Computed values

Calculations on the exchange of a solute Ru atom with a neighboring Au vacancy in Au (Fm$\bar{3}$m, No. 225) (jump distance 2.92 Å, fractional displacement (0, 0.5, 0.5)) with PBEsol + a wind-force scattering model (remark: the same calculation in r2SCAN missed its lab check; the functionals differ widely; not relaxed in its magnetic state; may depend on the cell's size) yield a K (= Z*$_w$·ρ, j ∥ jump direction, negative along the electron flow) of -583 μΩ cm.
Calculations on a single Si self-diffusion hop by the vacancy mechanism in PdSi (Pnma, No. 62) (jump distance 3.54 Å, fractional displacement (-0.5, 0, 0.36)) with LAK + a wind-force scattering model (remark: the same calculation in r2SCAN missed its lab check; its sign is often wrong in transition metals) yield a K (= Z*$_w$·ρ, j ∥ jump direction, negative along the electron flow) of -125 μΩ cm.